## Si, Sn-vacancy complex, charge +1, spin 1/2, about C2h symmetry, nucleus: Si with 4 Si at 2.36 to 2.39 Å, 3.92 Å from the atom with the most spin, mean of 2 alike
PBEsol on HSE06 geometries results
remark: sensitive to the k-mesh; the isotropic part lacks core polarization
isotropic ²⁹Si hyperfine coupling a: -7.45 MHz
axial ²⁹Si hyperfine coupling b (A∥ = a + 2b): -1.70 MHz